Calculated properties

[PBE] rocksalt AlN: highest Gamma-point phonon wavenumber of the calculated cell = 704.9 cm⁻¹
[PBE] La4Ti3O12 (lanthanum titanium oxide) (R-3, rhombohedral), neutral Vac_La center (6-fold site), 38 atoms per supercell, pure elements as reference: formation energy E_f = 12.23 eV
[PET-OMat-S (machine-learned potential)] ScBC (P63/mmc, hexagonal), (11-20) slab, 4.4 Å slab: surface energy γ = 2.00 J m-2
[PBE] HfNbCrN3 (hafnium niobium chromium nitride) (P3m1, trigonal), (11-20) slab, 9.5 Å slab (remark: doubtful): electronic density of states near the Fermi level (within about 0.2 eV) = 0.523 states/eV per atom
[MACE-MPA-0 (machine-learned potential)] ScGaAl2As4 (scandium gallium aluminum arsenide) (I4/mmm, tetragonal), O_As center (next to 2 Al, 2 Ga and 2 Sc), 1/16 substitution: substitutional energy = -3.60 eV
[PBE] rock-salt RbBr (Fm-3m), neutral Rb interstitial, 32-atom cell (remark: doubtful): total magnetic moment per cell = 0.002 Bohr magnetons, highest spin moment of any atom = 0.000 Bohr magnetons
[PBEsol] Rb2LiInCl6 (rubidium lithium indium chloride) (R-3m, rhombohedral): directionally averaged hole effective mass (harmonic mean) = 1.480 mₑ
[vdW-DF-cx] CdHgS2 (cadmium mercury sulfide) (P3m1, trigonal), (11-20) slab, 8.3 Å slab: IP = 5.97 eV